Computed values

Task: estimate the r2SCAN+rVV10 result for La3Te2S [P-3m1, trigonal].
Answer: V/N 30.7 Å³ per atom

Task: estimate the r²SCAN result for TaNb12Al3 [Pmmm, orthorhombic].
Answer: density of states at the Fermi level with spin-orbit coupling 1.07 per eV per atom and E_coh with spin-orbit coupling 6.10 eV/atom

Q: What does r²SCAN give for Sc6Ni5Ag [Cmmm]?
A: The optical absorption per unit volume of a small spherical particle in water between 400 and 700 nm is 21 μm²/μm³ and the optical absorption per unit volume of a small spherical particle in water between 700 and 1350 nm is 10 μm²/μm³.

Q: What does r2SCAN+U give for Sr6Ca2MnFe7O24 [Cmm2]?
A: The net magnetization is 0.78 μB per atom.

Task: estimate the r²SCAN result for NiPd2B [Pmma, orthorhombic].
Answer: plasma frequency 4.19 eV, √⟨v_F²⟩ 4.24 ×10⁵ m/s, ρ0λ product 12.7 ×10⁻¹⁶ Ω m², minimum plasma frequency 3.40 eV, plasma frequency along the direction where it is highest 4.64 eV and figure of merit ρλ along the optimal transport axis 10.3 ×10⁻¹⁶ Ω m²

Task: estimate the r2SCAN+rVV10 result for Cs2OsBr5Cl [I4mm].
Answer: electron DOS effective mass 12 m_e, effective density of states in the conduction band at 300 K 1e+21 per cm³, energy separation to the next conduction band of the same spin 0.00 eV, hole effective mass 2.5 m_e, DOS effective mass m*_DOS (holes) 3.4 m_e and valence band effective density of states Nv at 300 K 1.6e+20 per cm³

Q: What does r²SCAN give for BaPdCuAl5 [Imm2, orthorhombic]?
A: The L* value is 81, the a* value is 0.00, the color parameter b* is -1 and the CIELAB chroma is 1.

Q: What does r²SCAN give for ordered CuBSe0.5S1.5 [C2, monoclinic]?
A: The single-crystal elastic constant C11 is 202 GPa, the single-crystal elastic constant C12 is 86.4 GPa, the single-crystal elastic constant C13 is 61.5 GPa, the single-crystal elastic constant C22 is 174 GPa, the single-crystal elastic constant C23 is 83.0 GPa and the single-crystal elastic constant C33 is 204 GPa.